rev-vdW-DF2 predicts that an atomically thin sheet of boron nitride (P-6m2, No. 187) (5 layers) has an energy of cleavage of 0.39 J m-2.